Within LDA, tetragonal Fe4AsPCl2 (No. 99) ((001) plane strained biaxially by +3%) is found to have a magnetization M of 1.1 μ_B/atom.
tetragonal Th2Cu (No. 140) was studied in r2SCAN, where its min. optical phonon freq. at Γ (imag. as negative) equals 27.51 1/cm.
trigonal GaAlAs2 (No. 156) (at a pressure of 2 GPa) was studied in PBE0@PBE, where its computed minimum direct energy gap equals 2.411 eV.
cubic LaGa3 (No. 221) was studied in MACE-MPA-0 (machine-learned potential) (remark: without LO-TO splitting), where its highest optical phonon frequency at Γ equals 160 1/cm.
Within PBE, orthorhombic RuCu3 (No. 65) (at the lattice parameters of CoCu3) is found to have a Fermi velocity averaged over the Fermi surface of 5.213 10⁵ m/s.
orthorhombic Gd6Ru2Ga (No. 71) was studied in PBE+U, where its magnetization M equals 4.9 μ_B/atom.
Within rSCAN, IrAgCu (Imm2) (at 3 GPa) is found to have a V/N of 14 Å3/atom.
Within r2SCAN, monoclinic Cd5Se2Te3 (No. 8) is found to have a V/N of 33 Å3/atom.
hexagonal BeV2Zn3 (No. 194) was studied in PBE, where its cell parameter a equals 4.872 Å and its unit-cell parameter c equals 7.537 Å.
Within PBE, zinc-blende SiGe (No. 216) is found to have a modulus of rigidity (Hill average) of 56.19 GPa, a Young's modulus (Voigt–Reuss–Hill average) of 134.4 GPa, a relative energy E_rel (reference: P-3m1 structure) of -0.59 meV per atom, a ν_VRH of 0.196 and a theoretical Vickers hardness (H_v, empirical model) of 8.485 GPa.
Within PET-OMAD-S (machine-learned potential), HfMoN2 (P-6m2) is found to have a min. optical phonon freq. at Γ (imag. as negative) of 123.9 1/cm.
Within HSE06, cubic copper(I) perrhenate (No. 227) is found to have a computed band gap E_g of 2.9 eV.